Crystal	Space group	Functional	Remark	Total energy with respect to the NaCl-type structure [meV per atom]
α-ClCs	#221	PBE	doubtful: it includes the strain energy of another functional's geometry	67.58
GeS	F-43m	PET-MAD-S 1.6 (machine-learned potential)	doubtful: it includes the strain energy of another functional's geometry	265.5
zinc-blende NNb	-	PET-MAD-S 1.6 (machine-learned potential)	-	241.9
ZrN	P63/mmc	LAK	doubtful: it includes the strain energy of another functional's geometry	328.9